Calculated properties

With PET-OMat-S (machine-learned potential), we obtain for Pt2Ni2AgIrAl6 in I4mm (remark: doubtful: the cell and its end members may not have kept one structure) an energy of mixing from PtNiAgAl3 and PtNiIrAl3 in the P4mm structure of 14.21 meV/atom.